Q: What does HSE06 on r2SCAN geometries give for 1/6[11-2](111) slip in InP in F-43m (in the glide set, with 10×10²⁰ free holes per cm³) (remark: not checked against measurements)?
A: The unstable stacking fault energy γ_usf with relaxation only normal to the slip plane is 891 mJ/m² and the generalized stacking fault energy (GSFE) at the end of the slip path, relaxed only normal to the fault plane is 15.0 mJ/m².

Q: What does HSE06 on r2SCAN geometries give for 1/2[1-10](111) slip in AlP in F-43m (in the shuffle set) (remark: not checked against measurements)?
A: The unstable SFE with both in-plane and out-of-plane relaxation is 1260 mJ/m².

Task: estimate the LDA on r2SCAN geometries result for 1/2[1-10](111) slip in Si in Fd-3m (in the shuffle set, with 10×10²⁰ free holes per cm³) (remark: not checked against measurements).
Answer: unstable stacking fault energy γ_usf with relaxation only normal to the slip plane 1437 mJ/m²

Task: estimate the PBEsol on r2SCAN geometries result for 1/2[1-10](111) slip in Ge in Fd-3m (in the shuffle set) (remark: not checked against measurements).
Answer: unstable stacking fault energy γ_usf with relaxation only normal to the slip plane 1204 mJ/m²

Q: What does HSE06 on r2SCAN geometries give for 1/2[1-10](111) slip in BN in F-43m (in the shuffle set, under 3% tensile strain along the plane's normal, counting the work against that constant stress) (remark: not checked against measurements; the crystal is soft or unstable, so it depends on the cell's height)?
A: The unstable SFE with both in-plane and out-of-plane relaxation is 6479 mJ/m².

Q: What does LDA on r2SCAN geometries give for 1/6[11-2](111) slip in Ag in Fm-3m (under 3% compressive strain along the plane's normal, counting the work against that constant stress) (remark: not checked against measurements)?
A: The unstable stacking fault energy γ_usf with relaxation only normal to the slip plane is 173 mJ/m² and the generalized stacking fault energy (GSFE) at the end of the slip path, relaxed only normal to the fault plane is 34.9 mJ/m².

Q: What does HSE06 on r2SCAN geometries give for slip by 1/3[-1100] on (0001) in SiC in P63mc (4H polytype, in the glide set, under 2% compressive biaxial strain in the plane) (remark: not checked against measurements)?
A: The unstable stacking fault energy γ_usf with relaxation only normal to the slip plane is 3536 mJ/m² and the generalized stacking fault energy (GSFE) at the end of the slip path, relaxed only normal to the fault plane is 17.2 mJ/m².

Q: What does HSE06 on r2SCAN geometries give for slip by 1/2[1-10] on (111) in GaAs in F-43m (in the shuffle set, under 2% tensile biaxial strain in the plane) (remark: not checked against measurements; the cell has little or no gap)?
A: The unstable stacking fault energy γ_usf with relaxation only normal to the slip plane is 1375 mJ/m².

Task: estimate the LDA on r2SCAN geometries result for 1/3[-12-10](10-10) slip in AlN in P6₃mc (between atomic planes 1.79 Å apart) (remark: not checked against measurements).
Answer: unstable stacking fault energy γ_usf with relaxation only normal to the slip plane 2570 mJ/m²

Task: estimate the HSE06 on r2SCAN geometries result for 1/2[1-10](110) slip in AlAs in F-43m (remark: not checked against measurements).
Answer: unstable SFE with both in-plane and out-of-plane relaxation 1544 mJ/m²

Q: What does LDA on r2SCAN geometries give for 1/2[1-11](110) slip in Al₂Cu in I4/mcm (between atomic planes 1.35 Å apart) (remark: not checked against measurements)?
A: The unstable stacking fault energy γ_usf with relaxation only normal to the slip plane is 1191 mJ/m².

Task: estimate the LDA on r2SCAN geometries result for slip by 1/6[11-2] on (111) in Cu in Fm-3m (under 3% compressive strain along the plane's normal, counting the work against that constant stress) (remark: not checked against measurements).
Answer: unstable stacking fault energy γ_usf with relaxation only normal to the slip plane 259 mJ/m² and generalized stacking fault energy (GSFE) at the end of the slip path, relaxed only normal to the fault plane 62.4 mJ/m²

Task: estimate the r²SCAN result for 1/3[2-1-10](0001) slip in ZnS in P6₃mc (in the shuffle set) (remark: not checked against measurements).
Answer: unstable stacking fault energy γ_usf with relaxation only normal to the slip plane 977 mJ/m², normalized displacement at the GSFE curve maximum, with atoms relaxed only normal to the fault plane 0.5 and peak restoring shear stress from the GSFE curve, normal-only relaxation 8.63 GPa

Q: What does r²SCAN give for 1/6[11-2](111) slip in Pd in Fm-3m (under 2% tensile biaxial strain in the plane) (remark: not checked against measurements)?
A: The unstable stacking fault energy γ_usf with relaxation only normal to the slip plane is 263 mJ/m², the normalized displacement at the GSFE curve maximum, with atoms relaxed only normal to the fault plane is 0.6, the peak restoring shear stress from the GSFE curve, normal-only relaxation is 4.32 GPa and the generalized stacking fault energy (GSFE) at the end of the slip path, relaxed only normal to the fault plane is 183 mJ/m².

Q: What does PBEsol on r2SCAN geometries give for slip along [100] on the (001) plane of ZrSi₂ in Cmcm (between atomic planes 1.83 Å apart, axes c < a < b) (remark: not checked against measurements)?
A: The unstable SFE with both in-plane and out-of-plane relaxation is 1392 mJ/m².

Q: What does r²SCAN give for slip by 1/3[2-1-10] on (01-10) in NbSi2 in P6222 (between atomic planes 0.66 Å apart) (remark: not checked against measurements)?
A: The unstable stacking fault energy γ_usf with relaxation only normal to the slip plane is 2774 mJ/m², the normalized displacement at the GSFE curve maximum, with atoms relaxed only normal to the fault plane is 0.28 and the peak restoring shear stress from the GSFE curve, normal-only relaxation is 36.06 GPa.

Q: What does r²SCAN give for slip by 1/3[2-1-10] on (01-11) in AuSn in P63/mmc (between atomic planes 1.30 Å apart) (remark: not checked against measurements)?
A: The unstable SFE with both in-plane and out-of-plane relaxation is 349 mJ/m² and the fractional slip displacement at the energy maximum, with lateral as well as normal relaxation is 0.35.

Task: estimate the LDA on r2SCAN geometries result for slip by 1/3[-12-10] on (10-10) in Ti in P63/mmc (under 2% compressive biaxial strain in the plane) (remark: not checked against measurements; the true top may lie between two points).
Answer: unstable stacking fault energy γ_usf with relaxation only normal to the slip plane 121 mJ/m²

Task: estimate the r²SCAN result for slip along [010] on the (001) plane of PtSi in Pnma (between atomic planes 0.98 Å apart, axes b < a < c) (remark: not checked against measurements).
Answer: unstable stacking fault energy γ_usf with relaxation only normal to the slip plane 1606 mJ/m², normalized displacement at the GSFE curve maximum, with atoms relaxed only normal to the fault plane 0.5 and peak restoring shear stress from the GSFE curve, normal-only relaxation 17.29 GPa

Q: What does PBEsol on r2SCAN geometries give for 1/3[2-1-10](01-11) slip in MoP in P-6m2 (remark: not checked against measurements)?
A: The unstable SFE with both in-plane and out-of-plane relaxation is 2031 mJ/m².

Q: What does HSE06 on r2SCAN geometries give for 1/2[110](001) slip in CdTe in F-43m (between atomic planes 1.64 Å apart) (remark: not checked against measurements)?
A: The unstable SFE with both in-plane and out-of-plane relaxation is 964 mJ/m².

Task: estimate the RPBE on r2SCAN geometries result for slip along [0001] on the (01-10) plane of MoC in P-6m2 (remark: not checked against measurements).
Answer: unstable stacking fault energy γ_usf with relaxation only normal to the slip plane 2198 mJ/m²

Task: estimate the RPBE on r2SCAN geometries result for slip along [10-1] on the (010) plane of HfSi₂ in Cmcm (between atomic planes 1.55 Å apart, axes c < a < b) (remark: not checked against measurements).
Answer: unstable stacking fault energy γ_usf with relaxation only normal to the slip plane 1306 mJ/m²

Task: estimate the LDA on r2SCAN geometries result for slip by [100] on (001) in GeO2 in P42/mnm (between atomic planes 1.44 Å apart) (remark: not checked against measurements).
Answer: unstable stacking fault energy γ_usf with relaxation only normal to the slip plane 5519 mJ/m²